Calculated properties

When Zn3HgCd2S6 [P3m1] ((10-10) plane strained biaxially by -1%) is calculated with HSE06, the calculated minimum direct band gap is 1.900 eV.

When YHBrI [P6_3mc] is calculated with revTPSS, the calculated minimum direct band gap is 3.566 eV.

We ran DD-r2SCANH on CdZnSr2O2S2 [Cm] and found that its calculated minimum direct band gap is 4.133 eV.

We ran HSE06 on Rb2SnCd2Te4 [C2/m] and found that its calculated energy band gap is 1.5 eV.

When HfZrCu2 [P4mm] (on the lattice of HfZrAg2) is calculated with PBEsol, the density of states within about 0.2 eV of the Fermi energy is 0.635 states/eV per atom, the mean Fermi speed is 4.143 10⁵ m/s, the ħω_p (directional average) is 4.314 eV, the ωp (basal plane) is 4.615 eV, the c-axis unscreened plasma energy is 3.637 eV and the mean ρ0 × λ over crystal directions is 12.28 10⁻¹⁶ Ω m².

When WMo3SSe7 [P3m1] (at 3 GPa) is calculated with r2SCAN+D3(BJ) (remark: without LO-TO splitting), the highest Γ-point phonon frequency is 446 cm⁻¹.

When In4AsSb3 [R3m] is calculated with HSE12s, the density of states within about 0.2 eV of the Fermi energy is 0.025 states/eV per atom.

When CuAu2PSe4 [I-4] is calculated with HSE06, the calculated energy band gap is 0.6 eV.